Computed values

Q: What does PBEsol+DMFT give for WCo4Ir4 (Cm)?
A: The largest lasting moment of a d shell in the paramagnet is 0.434 μB, the largest instantaneous moment of a d shell is 1.526 μB and the mass enhancement of the quasiparticles is 1.448.

Q: What does PBEsol+DMFT give for Mn$_3$Ir (P6$_3$/mmc) (at 2 GPa)?
A: The largest lasting moment of a d shell in the paramagnet is 0.361 μB, the largest instantaneous moment of a d shell is 2.076 μB and the mass enhancement of the quasiparticles is 1.457.

Q: What does PBEsol+DMFT give for CrNi2Al3 (P4/mmm) (+1% biaxial strain in the (001) plane) (remark: not the ground state)?
A: The largest lasting moment of a d shell in the paramagnet is 2.519 μB and the largest instantaneous moment of a d shell is 3.034 μB.

Task: estimate the PBEsol+DMFT result for ScNi$_2$Cd (Fm-3m).
Answer: largest lasting moment of a d shell in the paramagnet 0.096 μB, largest instantaneous moment of a d shell 0.965 μB and mass enhancement of the quasiparticles 1.266

Task: estimate the PBEsol+DMFT result for TiSnSe$_4$ (Imm2).
Answer: largest lasting moment of a d shell in the paramagnet 0.000 μB and largest instantaneous moment of a d shell 1.512 μB

Q: What does PBEsol+DMFT give for Ta$_3$NbW$_2$C$_3$ (P3m1) (P3m1-type order, 25% pairs of dissimilar atoms)?
A: The largest lasting moment of a d shell in the paramagnet is 0.067 μB, the largest instantaneous moment of a d shell is 1.683 μB and the mass enhancement of the quasiparticles is 1.014.

Task: estimate the PBEsol+DMFT result for MnPtO$_4$ (C2/m).
Answer: largest lasting moment of a d shell in the paramagnet 3.000 μB and largest instantaneous moment of a d shell 3.190 μB

Q: What does PBEsol+DMFT give for LiZrRhSi (F-43m)?
A: The largest lasting moment of a d shell in the paramagnet is 0.000 μB and the largest instantaneous moment of a d shell is 1.208 μB.

Task: estimate the PBEsol+DMFT result for TiMnCoGa (F-43m) (-1.6% biaxial strain in the (001) plane).
Answer: largest lasting moment of a d shell in the paramagnet 1.175 μB, largest instantaneous moment of a d shell 2.124 μB and mass enhancement of the quasiparticles 1.905

Task: estimate the PBEsol+DMFT result for FeMn$_2$Pt$_3$ (P3m1) (remark: not the ground state).
Answer: largest lasting moment of a d shell in the paramagnet 3.728 μB and largest instantaneous moment of a d shell 3.858 μB

Task: estimate the PBEsol+DMFT result for CsCl-type cobalt monosilicide (Pm-3m) (+1% [111] uniaxial strain, lateral dimensions fixed).
Answer: largest lasting moment of a d shell in the paramagnet 0.259 μB, largest instantaneous moment of a d shell 1.314 μB and mass enhancement of the quasiparticles 1.458

Task: estimate the PBEsol+DMFT result for 2H-MoTe2 (P63/mmc) (+6.75% shear strain between [1-100] and [0001]).
Answer: largest lasting moment of a d shell in the paramagnet 0.033 μB and largest instantaneous moment of a d shell 1.786 μB

Q: What does PBEsol+DMFT give for ZrIrCo$_4$ (F-43m)?
A: The largest lasting moment of a d shell in the paramagnet is 0.656 μB, the largest instantaneous moment of a d shell is 1.557 μB and the mass enhancement of the quasiparticles is 1.895.

Task: estimate the PBEsol+DMFT result for Ag$_5$Mn$_2$Sb (I4mm).
Answer: largest lasting moment of a d shell in the paramagnet 3.849 μB and largest instantaneous moment of a d shell 3.922 μB

Q: What does PBEsol+DMFT give for Fe$_5$Co$_6$In (Immm)?
A: The largest lasting moment of a d shell in the paramagnet is 2.441 μB and the largest instantaneous moment of a d shell is 2.688 μB.

Task: estimate the PBEsol+DMFT result for RuCu (Pm-3m).
Answer: largest lasting moment of a d shell in the paramagnet 0.371 μB, largest instantaneous moment of a d shell 1.618 μB and mass enhancement of the quasiparticles 1.360